Computed values

[HSE06@PBE] SnO2 in I4/m, (100) surface, slab thickness = 16.2 Å: VBM depth below vacuum = 8.41 eV; vs lab value: SnO2 (P42/mnm): ionisation energy = 7.9 eV
[DFT-PBE] Ga5P2As3 in Imm2, (100) surface, slab thickness = 3.9 Å: VBM depth below vacuum = 5.23 eV
[DFT-PBEsol] InAlP2 in P-4m2, (100) surface, slab thickness = 14.0 Å: VBM depth below vacuum = 5.34 eV
[DFT-PBE] BiSbTe3, 2D slab, biaxially strained in-plane by +0.8%: VBM depth below vacuum = 5.14 eV
[DFT-PBE] SrMgSeTe in R3m, (11-20) surface, slab thickness = 8.7 Å: VBM depth below vacuum = 4.58 eV
[PBE+D4] antifluorite Rb2S, (111) surface, slab thickness = 13.6 Å: VBM depth below vacuum = 2.86 eV
[DFT-PBEsol] PbCdTe2 in R-3m, (11-20) surface, 8.8 Å film: VBM depth below vacuum = 4.74 eV
[rev-vdW-DF2] monoclinic ZrO2 in P21/c, (010) surface, slab thickness = 10.5 Å: VBM depth below vacuum = 3.93 eV
[DFT-PBE] SnGe2Sb6Se6Te6, sheet (remark: doubtful): VBM depth below vacuum = 5.11 eV
[DFT-r2SCAN] C, Ge substituting for C in a sheet, 1 in 32: VBM depth below vacuum = 4.71 eV
[HSEsol] SiGe in P-3m1, (11-20) surface, slab thickness 9.9 Å, H-passivated: VBM depth below vacuum = 5.00 eV
[PBE+D3(BJ)] CuPt-ordered In2PAs in R3m, (11-20) surface, slab thickness = 4.2 Å: VBM depth below vacuum = 5.16 eV
[DFT-HSE06] Sb4SeSTe4 in Pm, 2D slab, 1 ML (remark: doubtful): VBM depth below vacuum = 5.35 eV
[PBE+D3(BJ)] 3C-SiC, (110) surface, slab thickness 9.2 Å, H-passivated: VBM depth below vacuum = 5.11 eV
[HSE06@PBE] wurtzite MgSe in P63mc, (10-10) surface, 14.6 Å film: VBM depth below vacuum = 6.87 eV
[DFT-PBEsol] InAlO3 in P63/mmc, (10-10) surface, slab thickness = 8.5 Å: VBM depth below vacuum = 5.81 eV
[PW91] Cd3SSeTe in Imm2, (010) surface, slab thickness = 8.9 Å: VBM depth below vacuum = 5.48 eV
[HSE06@PBE] Sn3PtSe8 in C2/m, 2D slab, layer count 2: VBM depth below vacuum = 6.16 eV
[DFT-PBEsol] HfZrO4, thin (010)-oriented layer, thickness t ≈ 10 Å (ordered-cell indices), Se substitution at the outermost O sites: VBM depth below vacuum = 6.45 eV
[HSE06@PBE] Cd2MgSe3 in I-4m2, (100) surface, 10.7 Å film: VBM depth below vacuum = 6.40 eV
[DFT (LDA)] ZnO in F-43m, (110) surface, slab thickness = 9.7 Å: VBM depth below vacuum = 6.29 eV; vs lab value: ZnO (P63mc): ionisation energy = 7.92 eV
[WC] Sb2Se2Te, neutral Se vacancy (6-fold site) in a sheet, under -1.5% of biaxial strain in its plane, 35-atom cell (remark: doubtful): VBM depth below vacuum = 4.97 eV
[DFT-HSE06] In2S3 in R-3m, sheet, 3 layers: VBM depth below vacuum = 7.29 eV
[PBE+D4] InGaAs2, (100) film, about 12 Å thick ({11-20} on the underlying hexagonal axes), with Sb for the outermost As: VBM depth below vacuum = 4.85 eV
[PBE0@PBE] In2SeS in R3m, sheet, 1 layer (remark: doubtful): VBM depth below vacuum = 7.15 eV
[DFT-HSE06] CsI in Fm-3m, (001) surface, 11.4 Å film: VBM depth below vacuum = 6.15 eV; vs lab value: CsI (Pm-3m): ionisation energy = 6.45 eV (photoelectric threshold)
[PBE+D3(BJ)-ATM] wurtzite AlAs, (11-20) surface, slab thickness = 6.0 Å: VBM depth below vacuum = 5.42 eV; vs lab value: AlAs (F-43m): ionisation energy = 6 eV
[PBEsol+D3(BJ)] NaNO2 in Imm2, (010) surface, 8.1 Å film: VBM depth below vacuum = 6.20 eV
[WC] TiZrSnS6, 2D slab: VBM depth below vacuum = 6.26 eV
[HSE06@PBE] theta-Al2O3 in C2/m, (110) surface, slab thickness = 8.6 Å: VBM depth below vacuum = 7.82 eV
[DFT-r2SCAN] Sr2HfZrO6 in I4/m, (100) surface, slab thickness = 8.6 Å: VBM depth below vacuum = 6.11 eV
[PBE+D3(BJ)] SnGeS2Se2 in Pm, sheet, 3 layers (remark: doubtful): VBM depth below vacuum = 5.46 eV